## amorphous As31Se58Te11
r2SCAN with HSE06's shift results
remark: a learned potential made the glass; this method failed a lab check: Tauc gap, between like materials
calculated Tauc gap: 1.356 eV

## Ta0.36Zr0.28Y0.2Sc0.16O2 glass
r2SCAN+rVV10 results
remark: a learned potential made the glass
minimum thermal conductivity at 300 K (Cahill-Pohl model): 0.96 W m-1 K-1
Cahill–Pohl κ_min(T → ∞): 1.1 W m-1 K-1
P-wave velocity V_P: 5.19 km s⁻¹
transverse sound velocity: 2.71 km s⁻¹

## Bi0.22Ta0.17Te0.61O1.97 glass
r2SCAN with HSE06's shift results
remark: a learned potential made the glass
calculated Tauc gap: 3.629 eV
n at 633 nm: 2.244

## Te0.49Se0.46P0.05 glass
r2SCAN+rVV10 results
remark: a learned potential made the glass
harmonic c_V at 500 K: 0.245 J/g·K
harmonic c_V at 600 K: 0.246 J/g·K

## In0.92Mg0.08Ox glass
r2SCAN+rVV10 results
remark: a learned potential made the glass
electronic dielectric constant ε_el: 4.49
static relative permittivity: 17.1

## silicon zirconium aluminum oxynitride glass (Si0.56Zr0.24Al0.2O0.76N0.76)
r2SCAN+rVV10 results
remark: a learned potential made the glass
minimum thermal conductivity at 300 K (Cahill-Pohl model): 1.3 W m-1 K-1
Cahill–Pohl κ_min(T → ∞): 1.7 W m-1 K-1
P-wave velocity V_P: 7.54 km s⁻¹
transverse sound velocity: 4.18 km s⁻¹

## Se0.67As0.17Ge0.16 glass
r2SCAN results
remark: a learned potential made the glass
static relative permittivity: 9.599

## Te0.58Se0.37As0.05 glass
r2SCAN+rVV10 results
remark: a learned potential made the glass
harmonic c_V at 500 K: 0.231 J/g·K
harmonic c_V at 600 K: 0.232 J/g·K